At the r²SCAN+rVV10 level, rhombohedral PbHgF6 (lead mercury fluoride) in R-3, rhombohedral shows an electron density-of-states effective mass of 0.50 m_e, a minimum directional electron effective mass of 0.47 m_e, a heaviest principal electron mass of 0.52 m_e, a CB to CB+1 separation ΔE at the CBM k-point of 4.52 eV, a m*_DOS,h of 11.11 m_e and a smallest principal effective mass of holes of 1.73 m_e.
At the r²SCAN+rVV10 level, orthorhombic HgZn2F6 (mercury zinc fluoride) in Pnma, orthorhombic shows an electron density-of-states effective mass of 0.45 m_e, a minimum directional electron effective mass of 0.44 m_e, a heaviest principal electron mass of 0.47 m_e, a CB to CB+1 separation ΔE at the CBM k-point of 1.26 eV, a m*_DOS,h of 7.34 m_e and a smallest principal effective mass of holes of 1.24 m_e.
At the r2SCAN level, orthorhombic TlSbF8 in Cmmm, orthorhombic shows an electron density-of-states effective mass of 0.77 m_e, a minimum directional electron effective mass of 0.77 m_e, a heaviest principal electron mass of 0.79 m_e, a CB to CB+1 separation ΔE at the CBM k-point of 3.31 eV, a m*_DOS,h of 8.11 m_e and a smallest principal effective mass of holes of 2.26 m_e.
At the r2SCAN level, monoclinic Cd(BF4)I in C2, monoclinic shows an electron density-of-states effective mass of 0.61 m_e, a minimum directional electron effective mass of 0.29 m_e, a heaviest principal electron mass of 1.07 m_e, a CB to CB+1 separation ΔE at the CBM k-point of 3.24 eV, a m*_DOS,h of 9.06 m_e and a smallest principal effective mass of holes of 3.20 m_e.
According to r2SCAN, TlAlF6 in R-3 has an electron density-of-states effective mass of 0.72 m_e, a minimum directional electron effective mass of 0.68 m_e, a heaviest principal electron mass of 0.78 m_e, a CB to CB+1 separation ΔE at the CBM k-point of 5.00 eV, a m*_DOS,h of 9.58 m_e and a smallest principal effective mass of holes of 3.83 m_e.
At the r²SCAN+rVV10 level, rhombohedral LuBiCl6 (lutetium bismuth chloride) in R-3, rhombohedral shows an electron density-of-states effective mass of 2.15 m_e, a minimum directional electron effective mass of 0.72 m_e, a heaviest principal electron mass of 1.19 m_e, a CB to CB+1 separation ΔE at the CBM k-point of 0.24 eV, a m*_DOS,h of 7.08 m_e and a smallest principal effective mass of holes of 2.58 m_e.
At the r²SCAN+rVV10 level, monoclinic gallium(I) chloride in C2/m, monoclinic shows an electron density-of-states effective mass of 0.61 m_e, a minimum directional electron effective mass of 0.37 m_e, a heaviest principal electron mass of 1.04 m_e, a CB to CB+1 separation ΔE at the CBM k-point of 0.84 eV, a m*_DOS,h of 1.21 m_e and a smallest principal effective mass of holes of 0.06 m_e.
According to r²SCAN+rVV10, monoclinic BiCdO2Br in P21/m, monoclinic has an electron density-of-states effective mass of 0.55 m_e, a minimum directional electron effective mass of 0.39 m_e, a heaviest principal electron mass of 0.90 m_e, a CB to CB+1 separation ΔE at the CBM k-point of 1.16 eV, a m*_DOS,h of 3.01 m_e and a smallest principal effective mass of holes of 1.36 m_e.
At the r²SCAN+rVV10 level, rhombohedral TlGaF6 (thallium gallium fluoride) in R-3, rhombohedral shows an electron density-of-states effective mass of 0.56 m_e, a minimum directional electron effective mass of 0.53 m_e, a heaviest principal electron mass of 0.60 m_e, a CB to CB+1 separation ΔE at the CBM k-point of 5.00 eV, a m*_DOS,h of 10.45 m_e and a smallest principal effective mass of holes of 3.81 m_e.
According to r²SCAN+rVV10, trigonal PbCu2SiS4 in P3121, trigonal has an electron density-of-states effective mass of 3.35 m_e, a minimum directional electron effective mass of 0.55 m_e, a heaviest principal electron mass of 1.46 m_e, a CB to CB+1 separation ΔE at the CBM k-point of 0.54 eV, a m*_DOS,h of 1.57 m_e and a smallest principal effective mass of holes of 1.00 m_e.